crystal & case & functional & result \\
\hline
hexagonal BN & aluminum incorporated on the boron sublattice (AlB), at the measured lattice, charge 0, atom: B with 3 N at 1.43 to 1.50 Å, 2.7 Å from the defect & r2SCAN & QTAIM atomic charge of B in the ground state 2.21 e; defect-induced change in the Bader charge on boron -0.01 e \\
α-cristobalite SiO2(101) surface with 4.9 single silanol groups per nm² & B atom (bonded to 3 Br, and to O of the surface) of intact adsorbed BBr3, coverage 0.61 per nm² & r²SCAN on r²SCAN+rVV10 geometries & Q_Bader of B (ground state) 1.79 e; net Bader charge of the core-ionized boron atom, core-hole charge included 0.46 e; adsorbate's uptake of Bader electrons in response to core ionisation (overstates the charge transfer) 0.34 \\